Calculations on the reaction CH3CH(CH3)OH* → CH3CH(CH3)O* + H* on Rh(111) precovered with 1.9 (MeCp) per nm² (1.57 nm² cell) with optB88-vdW//rev-vdW-DF2 (remark: the same calculation in rev-vdW-DF2 missed its lab check on clean surfaces' barriers; any barrier to entering the layer is left out) yield an E$_a$,app (from the gas-phase reactant) of -0.20 eV.
With rev-vdW-DF2, we obtain for the band of the symmetric Ge-H stretch of GeH2 bonded to two Ge (one mode per cell) at the reacting site after the step Ge2H6(g) → Ge2H5* + H* (at the two atoms of one dimer (bare Si and bare Ge)) on adsorbate-free Si(001)-(2x1) (2.4 nm² cell) (remark: the product may have lower forms) a harmonic frequency ω of 2012 1/cm.
With r²SCAN ΔSCF on r²SCAN+rVV10 geometries, we obtain for a Cl atom (bonded to 2 Zr of the surface) of reacted SOCl2 (split into ClOS (on O and Zr) and Cl (on Zr)) on clean m-ZrO$_2$($\bar{1}$11) (coverage 0.75 per nm²) (remark: its lab check passed, but had no case like this; other products may be lower) a Cl 2p3/2 binding energy (referenced to the vacuum level of the adsorbate-free surface, calibrated to one measured line) of 203.32 eV.
With DD-PBE0 on HSE06 geometries, we obtain for the point defect Sr$_{Ga}$ in wurtzite GaN (charge 0, spin 1/2, about Cs symmetry, nucleus: Ga with 4 N at 1.94 to 2.00 Å, 4.94 Å from the atom with the most spin) (remark: the isotropic part lacks core polarization) a gallium-69 contact hyperfine constant of -4.89 MHz and an axial hyperfine coupling constant b of ⁶⁹Ga (with A∥ = a + 2b) of 0.17 MHz.
Calculations on polar orthorhombic (Pca21) ZrO$_2$ with Ga on 12.5% of the cation sites and compensating vacancies on 3.12% of the O sites ((111) film at 0% biaxial strain, one quasi-random Zr28Ga4O62 cell) with r²SCAN+rVV10 (remark: the polar phase is strongly distorted) yield a mean Born effective charge on Ga atoms of 3.44 e, a mean Born effective charge on Zr atoms of 5.29 e and a mean Born effective charge on O atoms of -2.61 e.
Calculations on the (S$_{N}$–V$_{Al}$) defect complex in w-AlN (net spin 3 μB at charge +1 and 2 μB at charge 0) with r2SCAN (remark: the spin is unsure; such values missed their lab check) yield a luminescence band width at 0 K for capture of an electron by the defect with charge +1 of 0.40 eV.
With optB88-vdW//rev-vdW-DF2, we obtain for SiH3N(CH3)2 adsorbed on Si-terminated MnP-type RhSi(011) (axes b < a < c) precovered with 10.1 F per nm² (1.58 nm² cell) (remark: the same calculation in rev-vdW-DF2 missed its lab check on clean surfaces; the surface itself rearranges; the layer rearranges into a lower form than its reference; it may split as it lands; the layer has a lower arrangement that the search missed; may include a further rebuilding of the surface) an adsorption energy (negative values indicate binding) of -1.06 eV.
With ωB97M-V//ωB97X-D3(BJ), we obtain for an intermediate of the gas-phase ligand exchange ReF6 + BCl3 → ReClF5 + BCl2F (doublet, with both the old and the new bonds) (remark: not checked against measurements; strong spin-orbit coupling is left out) a H$_{rel}$ (298 K, separated reactants as zero) of 47.1 kJ mol⁻¹.